First-principles data

Task: estimate the vdW-DF-cx result for Ti4WMo3C4 (R3m).
Answer: density of states N(E) averaged over approximately E_F ± 0.4 eV 0.735 states/eV per atom

Task: estimate the PBEsol result for Ca4B2O6BrCl (P3m1).
Answer: orientationally averaged effective hole mass (harmonic average) 1.315 m0, arithmetic mean of the Voigt and Reuss shear moduli 30.03 GPa, E_VRH 78.02 GPa, stiffness matrix element C11 147.5 GPa and stiffness matrix element C12 54.00 GPa

Q: What does MACE-MPA-0 (machine-learned potential) give for tetragonal TaIrCoNi (I-4m2)?
A: The heat of formation is -0.3 eV per atom.

Q: What does r2SCAN give for Li2GeSe3 (Cc)?
A: The mean bond length between the Li site and its 4 nearest neighbours is 2.564 Å.